First-principles data

When cubic Mn3Ga (space group Fm-3m) (at 1.5 GPa) is calculated with PBEsol+DMFT, the largest persistent d-electron local moment in the paramagnet is 2.220 Bohr magnetons and the max. d-shell μ_inst is 2.766 Bohr magnetons.